First-principles data

| Compound | Space group | expt. | Theory | Remark | Result |
|---|---|---|---|---|---|
| intermetallic PuScNi3Ga | No. 164 | - | GGA-PBE | - | theoretical density 9.72 g/cm3; decomposition energy (negative if stable) -4 meV per atom; E_coh 4.54 eV atom⁻¹; total DOS at the Fermi energy 1.39 per eV per atom |
| iron vanadium molybdenum oxide (FeVMoO7) | No. 14 | - | r²SCAN+U | - | calculated smallest direct band-gap energy Eg,dir 2.71 eV |
| NaNiF4 | Cmc21 | - | r²SCAN | the magnetic order is undecided | net magnetization 0.17 μB per atom |
| thallium rhodium sulfide (TlRh5S8) | No. 12 | - | r²SCAN | - | ΔHf -0.57 eV atom⁻¹ |
| yttrium scandium nickel silicide (YScNi2Si4) | No. 51 | - | r²SCAN | - | net magnetization 0.00 μB per atom |
| PtSbTe | P213 | - | r²SCAN+rVV10 | - | volume per atom 23.7 Å³/atom |
| manganese silver oxide (MnAg11O2) | No. 164 | - | r²SCAN | - | FM stabilisation energy against the most favourable competing order -46 meV per magnetic atom |
| cubic perovskite KMnF3 | Pm-3m | - | r²SCAN+rVV10 | - | calculated bandgap 3.22 eV |
| AsCl2F | No. 11 | - | r²SCAN+D4 | - | ΔHf -1.32 eV atom⁻¹ |
| copper magnesium oxide (Cu2MgO4) | No. 84 | - | r²SCAN | - | net magnetization 0.00 μB per atom |
| NdFe2SiC | Cmcm | - | GGA-PBE | - | B0 150 GPa |
| SbBO3 | No. 14 | - | r²SCAN | - | ΔHf -1.95 eV atom⁻¹ |
| Ta3SI7 | No. 186 | - | r²SCAN+rVV10 | - | net magnetization 0.00 μB per atom |
| iron oxide (Fe4O5) | No. 63 | - | r²SCAN+U | - | maximum on-site magnetic moment 3.95 μ_B; Js 0.00 T; absolute spin polarisation at the Fermi level 99 %; FM stabilisation energy against the most favourable competing order -48 meV per magnetic atom |
| LuMnCo4 | P6/mmm | - | r²SCAN | - | net magnetization 1.60 μB per atom |
| Mg2P2O7·2H2O | Imm2 | - | r²SCAN | - | r2SCAN high-frequency relative permittivity 2.39 |
| O1-CoO2 | - | - | r²SCAN+rVV10 | - | theoretical density 5.22 g/cm3; decomposition energy (negative if stable) 140 meV per atom; E_coh 4.61 eV atom⁻¹ |
| cesium hydride (CsH) | No. 63 | CsH (Fm-3m): band gap = 4.4 eV (at zero pressure) | HSE06 | - | calculated bandgap 3.46 eV |
| calcium nickel silicide (CaNiSi5) | No. 99 | - | r²SCAN | - | theoretical density 3.49 g/cm3; E_coh 4.49 eV atom⁻¹; total DOS at the Fermi energy 0.19 per eV per atom |
| indium iridium fluoride (InIrF6) | No. 225 | - | r²SCAN | - | theoretical density 5.21 g/cm3; decomposition energy (negative if stable) 92 meV per atom; E_coh 3.93 eV atom⁻¹ |
| LiPrNiSn | F-43m | - | r²SCAN | - | ΔHf -0.55 eV atom⁻¹ |
| magnesium rhodium hydride (MgRh3H4) | No. 123 | - | r²SCAN | - | volume per atom 8.8 Å³/atom |
| calcium rhenium nitride (Ca3ReN3) | No. 176 | - | HSE06 | - | calculated bandgap 0.00 eV |
| intermetallic MgPtAu4 | No. 38 | - | r²SCAN | - | theoretical density 16.59 g/cm3; E_coh 3.83 eV atom⁻¹; total DOS at the Fermi energy 0.19 per eV per atom |